DFT results

Calculations on the P_N–V_N center in GaN (Cs-symmetric defect, net charge 0) with r2SCAN meta-GGA yield an average P–Ga bond length over 4 bonds to the defect P of 2.230 Å and a net spin magnetic moment of 1 μB.